Calculated properties

[r2SCAN+U] orthorhombic Yb2VO4 (space group Pbca, #61): enthalpy of formation = -3.21 eV atom⁻¹
[DFT-r2SCAN] rhombohedral TlTa(BO3)2 (space group R-3c, #167): enthalpy of formation = -2.54 eV atom⁻¹
[DFT-r2SCAN] Ni2FeSe2 (space group C2): enthalpy of formation = -0.21 eV atom⁻¹
[DFT-r2SCAN] rhombohedral KLi2Bi (space group R-3m, #166): enthalpy of formation = -0.60 eV atom⁻¹
[DFT-PBEsol] tetragonal CaTc2Si2 (space group I4/mmm, #139): enthalpy of formation = -0.45 eV atom⁻¹
[DFT-r2SCAN] monoclinic Fe2CoRuSb8 (space group P2/m, #10): enthalpy of formation = -0.04 eV atom⁻¹
[DFT-r2SCAN] Gd3Ni3Bi4 (space group I-43d): enthalpy of formation = -0.60 eV atom⁻¹
[DFT-r2SCAN] Ca2RhH5 (space group P4/nmm): enthalpy of formation = -0.68 eV atom⁻¹